formula; symmetry; system; theory; remark; result
Y2Cr2CSi2; #12; -; r²SCAN+rVV10; -; electronic density of states near the Fermi level (within about 0.4 eV) 0.455 states/eV per atom
RuAl5; #140; -; HSEsol; -; electronic density of states near the Fermi level (within about 0.4 eV) 0.360 states/eV per atom
Mg5PdZn2; Fmmm; Ag substituting for Pd, 1 in 4; HSE06 hybrid DFT; doubtful; electronic density of states near the Fermi level (within about 0.4 eV) 0.270 states/eV per atom
UPS; #129; neutral interstitial oxygen (O_i), 24-site supercell; GGA-PBEsol; -; "electronic density of states near the Fermi level (within about 0.4 eV) 1.551 states/eV per atom; spin polarization P close to the Fermi level 61.22 %; M_tot per cell 16.02 Bohr magnetons; max. atomic spin moment ms 1.823 Bohr magnetons"
cerium orthoniobate; #15; chromium-for-niobium substitution (Cr_Nb), 1 out of 4; r2SCAN meta-GGA; -; "electronic density of states near the Fermi level (within about 0.4 eV) 0.298 states/eV per atom; spin polarization P close to the Fermi level 97.84 %; M_tot per cell 5 Bohr magnetons; max. atomic spin moment ms 2.725 Bohr magnetons"
Sr3Ti2RuO9; #164; barium-for-strontium substitution (Ba_Sr) (site 2 of 2), 1 out of 6; r²SCAN+rVV10; -; "electronic density of states near the Fermi level (within about 0.4 eV) 0.153 states/eV per atom; spin polarization P close to the Fermi level -97.99 %; M_tot per cell 4 Bohr magnetons; max. atomic spin moment ms 1.276 Bohr magnetons"
CaHf2Ir2; #139; -; DFT-LDA; -; electronic density of states near the Fermi level (within about 0.4 eV) 0.603 states/eV per atom
delta-Pd2Al3; -; copper-for-aluminum substitution (Cu_Al) (11-fold site), Cu doping level: 16.7%; AM05; -; electronic density of states near the Fermi level (within about 0.4 eV) 0.351 states/eV per atom